PET-MAD-S 1.6 (machine-learned potential) gives orthorhombic barium magnesium fluoride (Cmcm, No. 63) an E_form of -4.05 eV/atom.

HSE06 predicts that tetragonal platinum aluminum gallium arsenide Pt10AlGaAs2 (I4/mmm, No. 139) (cell parameters taken from Ni10AlGaAs2) has a density of states within about 0.4 eV of the Fermi energy of 0.087 states/eV per atom.

PET-OMAD-S (machine-learned potential) predicts that SrCd3Au4 (P3m1) has a volume of 22.2 Å³/atom.

LDA predicts that Sn2GeZnO4 (Pm) (remark: doubtful: the gap is so narrow that the bands may be inverted) has a reciprocal of the direction-averaged inverse hole effective mass of 0.512 m₀.